Computed values

Calculations on H_i-N_O in alpha-quartz silicon dioxide (charge -1, spin 1/2, about C1 symmetry, nucleus: Si with 4 O at 1.59 to 1.62 Å, 3.85 Å from the atom with the most spin) with HSE06 hybrid DFT (remark: this charge is never the stable one; the isotropic part lacks core polarization) yield a ²⁹Si HFC A_xx (principal value of smallest magnitude) of -52.1 MHz, a median-magnitude eigenvalue of A(²⁹Si) of -52.3 MHz and a largest-magnitude principal value of the ²⁹Si hyperfine tensor of -58.9 MHz. With r2SCAN meta-GGA, we obtain for an In atom (bonded to 4 O; to 5 O without the defect; 2.17 Å from the defect) at an O vacancy (charge +2; the missing O was bonded to 1 In and 3 Zn; nearest metals Zn at 1.9 Å, Zn at 2.1 Å, In at 2.2 Å, Zn at 2.5 Å and Zn at 3.6 Å) in amorphous indium gallium zinc oxide with an atomic ratio of In:Ga:Zn = 1:1:4 (remark: such values missed their lab check, which had only other elements; a learned potential made the glass) a C_Q(¹¹⁵In) of -147 MHz and a quadrupolar asymmetry parameter η_Q of 0.40. Calculations on Al(C2H5)(EtCp) adsorbed on Al/Ni-terminated NiAl(110) with rev-vdW-DF2 (remark: this method missed its lab check) yield an E_f [reference phases: Al(s), CH4(g), H2(g)] of 6.90 eV. Calculations on F on O's site in amorphous Ga-Zn oxide (Ga:Zn = 1:5) (charge +1, as a fluoride ion, with F bonded to Zn at 1.92 Å, Zn at 1.97 Å) with r2SCAN meta-GGA (remark: a learned potential made the glass) yield a maximum harmonic wavenumber ν̃_max of the defect atoms, host held fixed of 442 cm⁻¹ and a Bader charge q_Bader of that F of -0.79 e. Calculations on the dissociation step *CCCCC → *CCCC + *C on the (211) facet of Rh with rev-vdW-DF2 (remark: not checked against measurements) yield a Δ_rE for separately adsorbed species of -0.97 eV. With HSE06 on r2SCAN geometries, we obtain for 3C-SiC (F-43m) containing 3.0×10²¹ cm⁻³ of substitutional Ga_Si (6.25% of the Si sublattice) (non-SOC calculation, ordered array of neutral impurities, host at its undoped r2SCAN lattice constants) (remark: not checked against measurements) a free-hole density normalized to the dopant density (p/N_dop) of 1 and a theoretical energy gap of the pure host crystal of 2.223 eV. Calculations on an In atom (bonded to 6 O at 2.07 to 2.50 Å) in amorphous indium zinc oxide with an atomic In:Zn ratio of 5:1 (no defects, quench #2) with LAK on r2SCAN geometries (remark: such values missed their lab check, which had only other elements; a learned potential made the glass; the sign means little, as η is near 1) yield a C_Q(¹¹⁵In) of 227 MHz. Calculations on rutile TiO2 with 1 Hf for Ti in 8 formula units ((110) film at -2% biaxial strain, space group C2/m, the ideal rutile cell's axes a ≤ b, single domain at 0 K and fixed strain) with r2SCAN+rVV10 with PBEsol's Born charges and ε∞ (remark: this method missed its lab check; for one orientation of the dopants; undoped rutile TiO2 comes out much too soft) yield a lowest eigenvalue of ε(0) of 76.4, a second-largest eigenvalue of the total (electronic + ionic) dielectric tensor of 94.8 and a maximum static dielectric eigenvalue ε_max of 168. Calculations on the reaction SiH3CH3(g) → SiH2CH3* + H* (dissociative adsorption; SiH2CH3 goes to the C atom and H to the Si atom) at an atom of a step's edge and a top atom bonded to it (bare Si and bare C) on otherwise hydrogen-terminated 4H-SiC(000-1) surface with steps one bilayer high (2.62 nm² surface cell) with r2SCAN+rVV10 (remark: this method missed its lab check on barriers) yield an activation energy with respect to the adsorbed reactant of 0.23 eV, a relative energy of the transition state (zero = separated reactants) of -0.26 eV, a reverse barrier of 2.90 eV and an overall reaction barrier, maximum energy rise from any state to a subsequent state of 0.23 eV. With transition-state theory on r2SCAN+rVV10, we obtain for the reaction HfCl4 → HfCl3* + Cl* at a full inhibitor layer of HCOOH (bound by HCOOH + OH* → CHO2* + H2O; 6.7 per nm²), less one molecule per cell, on a-HfO2 slab with 6.7 surface OH per nm² (supercell area 1.19 nm², p_gas = 10 Pa) (remark: not checked against measurements; from a constrained structure, not a true saddle; one patch of a glass that a learned potential made; other bonds change too; the product can fall back, so it assumes a further step that takes 1 s; with estimated vibrations) a base-10 logarithm of the per-site net rate in s⁻¹ at 150 °C, assuming no competing reactions of 2.3, a base-10 logarithm of the per-site net rate in s⁻¹ at 250 °C, assuming no competing reactions of 2.5 and a base-10 logarithm of the per-site net rate in s⁻¹ at 350 °C, assuming no competing reactions of 0.2. Calculations on an In atom (with a share of the trapped electrons; neighbours O at 2.02, 2.08 and 2.51 Å; nearest metal In at 2.72 Å; 2.62 Å from the defect) at an O vacancy holding one H (charge -1; as H on metal; the missing O was bonded to 2 In and 2 Ga; nearest metals Ga at 1.9 Å, Ga at 2.4 Å, In at 2.5 Å, In at 2.6 Å and In at 2.7 Å) in amorphous indium gallium oxide with an atomic In:Ga ratio of 1:2 with r2SCAN meta-GGA (remark: a learned potential made the glass; metals trap two of the electrons, and in HSE06 such forms are almost never as stable as charge +1) yield an increase in s-electron count within the atomic sphere relative to the same atom without the defect of 0.15. Calculations on ZrO2 (Pca2₁) doped with Ce at 6.25% of the cation sublattice ((001) film with ε_xx = ε_yy = +2% in the film plane, one quasirandom Zr30Ce2O64 supercell, monodomain, index 1 for the long axis, index 3 for the polarization direction relative to fluorite) with DFT-LDA (remark: not checked against measurements) yield an effective piezoelectric coefficient d33,f of a clamped film along the film normal of -7.38 pm/V. Calculations on B on Y's site in cubic Y2O3 (Ia-3) (on the 8a site with 6 O neighbours at a mean 2.28 Å) with r2SCAN meta-GGA (remark: this charge state isn't settled) yield a nearest-neighbour B–O distance, charge state -1 of 1.38 Å, an off-centre displacement of the B atom at charge -1 of 1.23 Å, a nearest-neighbour B–O distance, charge state -2 of 1.40 Å and an off-centre displacement of the B atom at charge -2 of 1.16 Å. With r2SCAN on r2SCAN+rVV10 geometries, we obtain for a C atom (bonded to 3 H and C) of intact adsorbed EtOH on pristine monoclinic ZrO2(-111) (adsorption density 0.75 nm⁻²) a ground-state Bader charge of C of 0.03 e, a QTAIM charge of C in the presence of the core hole, including the hole's charge of -1.09 e and an extra electrons in the adsorbate's Bader volumes with the core hole relative to the ground state (overestimate of charge transfer) of 0.10. With HSE06 on r2SCAN+rVV10 geometries, we obtain for single-layer HfSe2 stacked on polar single-layer CuInP2Se6 (√3×√3 supercell stacked on 1×1 with a 30° rotation, lattice mismatch taken up by the polar layer, whose dipole points towards the HfSe2 on its side with Cu) (remark: not checked against measurements) a valence band maximum relative to the vacuum above (at Γ in the supercell's folded zone) of -6.103 eV, a layer 1 character of the valence-band maximum (bottom layer = 1) of 6 %, a layer 2 character of the valence-band maximum (bottom layer = 1) of 94 %, a conduction band minimum relative to the vacuum above (at M in the supercell's folded zone) of -4.820 eV, a projected weight of the lowest-energy conduction band state on layer 1 from the bottom of 1 % and a projected weight of the lowest-energy conduction band state on layer 2 from the bottom of 99 %. With optB88-vdW//rev-vdW-DF2, we obtain for the reaction 2 Ni(tmeda)Cl2(g) + 8 SiHCl3(g) → Ni2Si(s) + 2 tmeda(g) + 7 SiCl4(g) + 4 H2(g) (tmeda: tetramethylethylenediamine) (remark: this method missed its lab check, putting depositions too far uphill) an electronic contribution to the reaction energy of -2.75 eV, a reaction free energy ΔG(T = 200 °C, p_i = 1 bar for each gas) of -4.53 eV, a reaction free energy ΔG(T = 300 °C, p_i = 1 bar for each gas) of -4.83 eV and a reaction free energy ΔG(T = 400 °C, p_i = 1 bar for each gas) of -5.13 eV. Calculations on wurtzite AlN with In on 8.33% of the cation sites and La on 8.33% of the cation sites (stress-free, one quasi-random Al40In4La4N48 cell) with r2SCAN meta-GGA yield a κ_⊥ (static, perpendicular to c, fixed strain) of 9.86 and a clamped static relative permittivity along the c axis of 11.51. Calculations on an added Ga atom in a-SiCN:H (H content 21 at.%) (defect charge 0, ensemble average over cells) with r2SCAN meta-GGA (remark: the glass is a bond-switching model; the guest binds to a flaw of the glass in some cells) yield a Q_Bader(Ga) at the initial minimum of the migration path of 0.97 e, a net spin moment at the start of migration of 1 μB, a nearest-neighbor distance of Ga in the initial state of migration of 1.98 Å and a network deformation energy of the glass in the initial configuration of the diffusion hop of 2.50 eV. With optB88-vdW//rev-vdW-DF2, we obtain for an adlayer of atomic Si on Si-terminated TaSi2(10-12) (1.53 nm² cell) (remark: not checked against measurements; the surface itself rearranges; at best metastable in rev-vdW-DF2) an integral formation energy per adsorbate at 15.7 nm⁻², SiH4(g)/H2(g) references of 0.03 eV. Calculations on an In atom (bonded to 5 O at 2.01 to 2.28 Å) in low-density non-crystalline InGaZnO4 (mass density 5.24 g/cm³) (no defects, quench #4) with HSE06 on r2SCAN geometries (remark: such values missed their lab check, which had only other elements; a learned potential made the glass; the sign means little, as η is near 1) yield a C_Q(¹¹⁵In) of -261 MHz. With r2SCAN meta-GGA, we obtain for a pair of substitutional In and Rh atoms on the Ag sublattice of elemental silver (Fm-3m) (supercell size: 108 sites) (remark: not checked against measurements; only an order of magnitude, with no vibrational entropy) a log10 of the equilibrium association constant K = [XY]/([X][Y]) in dilute solution at 100 °C (pair and free-solute concentrations per host atom) of 4.0 and a log10 of the equilibrium association constant K = [XY]/([X][Y]) in dilute solution at 400 °C (pair and free-solute concentrations per host atom) of 2.7. With r2SCAN+rVV10, we obtain for Si0.5Ge0.5(100)-(2×1) with Cl-capped dimers (one Cl per dimer atom) and adsorbed AlCl3 (coverage 0.82 × 10¹⁴ cm⁻², molecular state) (remark: not checked against measurements; one random arrangement of the alloy) an adsorption energy per half Al2Cl6 molecule consumed, free Al2Cl6 as reference of 0.10 eV. With HSE06 + transition-state theory with a kT/h prefactor, we obtain for a Si dangling bond (backed by three C) near the interface of Al2O3 on 4H-SiC(0001) (0.8 Å into the 4H-SiC from interface 1, the Si face, (0001), of 4H-SiC against Al2O3, total charge 0, reaction: Si• + HF → Si-F + H) (remark: one path at one site in one model; a route with other bond changes is lower; not checked against measurements) a base-10 logarithm of the zero-point-corrected forward rate in s⁻¹ at 125 °C of 1.6, a base-10 logarithm of the zero-point-corrected forward rate in s⁻¹ at 400 °C of 6.4, a log10 k_−1 (k_−1 in s⁻¹, reverse step, ZPE-corrected) at 125 °C of 2.6 and a log10 k_−1 (k_−1 in s⁻¹, reverse step, ZPE-corrected) at 400 °C of 7.0. With scalar-relativistic LDA, we obtain for a single gas-phase pair of neutral V and I atoms (lowest-energy electronic solution found, vs. two non-interacting atoms) (remark: not checked against measurements) an interatomic potential energy U(r) at r = 0.7 Å of 630.3 eV, an interatomic potential energy U(r) at r = 0.8 Å of 395.9 eV, an interatomic potential energy U(r) at r = 0.9 Å of 259.7 eV, an interatomic potential energy U(r) at r = 1 Å of 172.0 eV, an interatomic potential energy U(r) at r = 1.1 Å of 113.0 eV and an interatomic potential energy U(r) at r = 1.2 Å of 73.81 eV.